DFT results

Compound  Space group  Theory  Remark  Formation energy per atom [eV/atom]
CsRbMg₂Bi₂  P4mm, no. 99  DFT-PBEsol  -  -0.50
CoNi₂Si₄  R3̄m, no. 166  MACE-MPA-0 (machine-learned potential)  -  -0.36
In5Ga3Se8  P3m1  rev-vdW-DF2  -  -0.49
Hg4SnTe4Se  Cm  DFT (LDA)  doubtful: it includes the strain energy of another functional's geometry  -0.11
ZrTi₇S₈  P6̄m2, no. 187  DFT-r2SCAN  -  -1.67
Ta₄Cr₃  I4/mmm, no. 139  DFT-PBEsol  -  -0.01
IrMn₃Ag₂  Pm, no. 6  DFT-HSE06  doubtful  -0.09
Hf3Mn2Ag  P4/mmm  SevenNet-l3i5 (machine-learned potential)  -  -0.16
LaInBi2  P6/mmm  DFT-PBEsol  -  -0.55
InGa₆P₃Sb₄  R3m, no. 160  PET-OMat-S (machine-learned potential)  -  -0.15
Rb₆Fe₂O₅  Cm, no. 8  DFT-PBEsol  -  -1.24
MoCo2Ni  I-4m2  DFT-r2SCAN  -  0.07
Ru₂CoNiAl₄  P4mm, no. 99  mBEEF  -  -0.79
NbCu  P4/mmm, no. 123  RPA@r2SCAN  -  0.11
H₄Pb₂CuO₄I₂  P4mm, no. 99  DFT-PBEsol  -  -0.98
Sc₃Ni₂Cu  P3̄m1, no. 164  DFT-r2SCAN  -  -0.42